Q: What does r²SCAN give for Y2Ru2Sn2C [C2/m]?
A: The imaginary part of the interband dielectric function at 3 eV is 12 and the imaginary part of the interband dielectric function at 5 eV is 8.2.